## chlorine-passivated Ge(100)-2×1 surface with one chlorine atom on each dimer atom, etch step (*Ge)2(*GeCl)GeCl + HF(g) → (*Ge)2(*GeCl)GeF + HCl(g) (HF replacing Cl), lateral cell size: 1.28 nm²
r²SCAN+rVV10 results
final-state length of the newly formed Ge–F bond: 1.75 angstrom